Calculated properties

According to r²SCAN, ZrCoNi4 in F-43m (at 2.5 GPa) has a volume per atom of 12 A^3/atom.
According to optB86b-vdW, YNiGa in P-6m2 has a volume per atom of 18 A^3/atom.